r2SCAN with a full core hole run on amorphous Ga-Zn oxide (Ga:Zn = 1:1), O atom (neighbours Ga at 1.81 Å (which has 4 O), Zn at 1.89 Å (4 O), Zn at 1.90 Å (4 O)), defect-free, quenched sample 3, 1 eV broadening, energy scale calibrated to ZnO's measured peak (remark: not checked against measurements; a learned potential made the glass) finished: O K-edge XAS peak cross-section (1st of 2 peaks) = 1.10 Mb, maximum cross-section σ_max of O K-edge absorption peak 2 of 2 = 0.67 Mb
ωB97M-V/SMD//B3LYP-D4 with no outer waters run on [Hf(C2H4NO2)2(OH)4]²⁻ anion in water, pentagonal bipyramidal, singlet, ligand bound by 2 amine N and 1 carboxyl O; ligand, in any protonation state: glycinate finished: Hf partial atomic charge (IAO) = 1.61 e, mean intrinsic atomic orbital charge per glycinate ligand = -0.66 e, mean IAO charge of the hydroxo ligands = -0.57 e, maximum hydrogen IAO charge = 0.376 e
r2SCAN ΔSCF on r2SCAN+rVV10 geometries run on Si0.5Ge0.5(100), with OH on each dimer's Si and H on its Ge, on alternate sides of the row, Sn atom (in C8H26N4Sn; bonded to 4 N, and to Ge of the surface) of reacted Sn(NMe2)4 (turned into C8H26N4Sn (with H2 from the slab, on Ge)), coverage 0.82 per nm² (remark: its lab check passed, but had no case like this; one random arrangement of the alloy; its calibration, in a metal, may not carry over; other products may be lower) finished: EB(Sn 3d5/2) (adsorbate-free surface E_vac = 0, calibrated to one experimental line) = 490.70 eV
r²SCAN run on H_i defect in amorphous Sn-Zn oxide, cation ratio Sn:Zn = 1:1, charge +1, hydroxyl O bonded to Zn at 2.04 and 2.19 Å and Sn at 2.24 Å, next O at 2.2 Å from H (remark: a learned potential made the glass; this method's wavenumbers just missed their lab check) finished: harmonic O-H stretching frequency = 3654 1/cm, bond length d(O-H) = 0.972 angstrom, H Bader charge = 0.59 e